Calculated properties

AgTeS₂ (space group Pmn2₁), at 4 GPa by HSE → D(E) averaged from about 0.2 eV below to about 0.2 eV above EF 0.130 states/eV per atom
Lu₃PBi₂ (space group P3̄m1), -1.5% biaxial strain in the (0001) plane by GGA-PBEsol → volume per atom 25 Å³/atom
Nb₃TaAs₄ (space group P2₁/m), at 3 GPa by r²SCAN → theoretical density 8.795 g/cm³, mean nearest-neighbor separation 2.564 Å, ⟨d⟩ from the As site to its 6 NNs 2.736 Å
CdSr₂O₂I₂ (space group C2/m) by GGA-PBEsol (remark: without LO-TO splitting) → top zone-centre optical mode 531 cm-1
Ag₂Rh₂Ca₃SrN₂ (space group Fmmm) by SevenNet-0 (machine-learned potential) → bulk modulus B 53 GPa
Ag₂Rb₅KBr₄ (space group C2/m), -2.25% uniaxial strain along [100], other dimensions held by r²SCAN → calculated Eg 2.2 eV
CoRh (space group P4/nmm) by GGA-PBEsol → total magnetic moment per atom 0.8 μ_B/atom
K2TeCl4Br2 (space group I4/mmm) by GGA-PBEsol → lowest ω_opt(Γ) (< 0 if imaginary) -48.14 cm-1, average electronic part of the relative permittivity 3.739, mean long-wavelength refractive index 1.934, birefringence (ne − no) 0.127
MnAu9Co2 (space group P4/mmm) by PET-OMat-S (machine-learned potential) → C44 30.21 GPa, νH 0.425, longitudinal sound speed in the polycrystalline material 3.098 km/s, transverse elastic wave velocity in the polycrystal 1.118 km/s, Debye temperature from elastic constants 147.6 K
double perovskite strontium iron niobate (space group I4/m) by optPBE-vdW (remark: not the ground state) → largest atomic spin magnetic moment 2.295 μ_B
BaSiOSe₂ (space group P2₁2₁2₁), on the lattice of SrSiOSe2 by HSE → mean nearest-neighbor separation 2.086 Å, average distance from the Ba site to the atoms in its nearest-neighbour shell 2.683 Å
Cr₃Ti₂Sc (space group P4/mmm), +1.2% biaxial strain in the (001) plane by GGA-PBEsol (remark: doubtful) → out-of-plane strain normal to (001) -0.896 %
InBa₅ (space group P4/mmm), +1% uniaxial strain along [100] by r²SCAN → volume per atom 57 Å³/atom
Ag₂LiPS₄ (space group I4̄2m) by PET-OMat-S (machine-learned potential) → volume per atom 22 Å³/atom
alpha-rhombohedral elemental boron, +2.4% biaxial strain in the (11-20) plane, other dimensions held by r²SCAN → calculated Eg 1.5 eV [experiment: unstrained B (phase not stated): band gap = 1.6 eV]
Ta6WMo (space group I4/mmm), +0.5% biaxial strain in the (110) plane by r²SCAN → a 4.604 Å, c lattice constant 13.22 Å, theoretical density 16.19 g/cm³, mean nearest-neighbor separation 2.812 Å, shortest Mo–X distance (X in the first shell) 2.795 Å, largest Mo–ligand distance in the first coordination shell 2.795 Å